Within HSE, the (Cl_O + Y_Zr) complex in monoclinic zirconium dioxide (charge -1, spin 1/2, on the O site with 3 Zr at a mean 2.09 Å, about C1 symmetry, nucleus: Cl with 2 Zr at 2.44 to 2.46 Å, 3 O at 2.62 to 2.75 Å and 1 Y at 2.67 Å, part of the defect, 2.46 Å from the atom with the most spin) (remark: the sign means little, as η is near 1) is found to have a ³⁵Cl quadrupole coupling constant of -11.2 MHz and an electric field gradient asymmetry parameter of 0.91.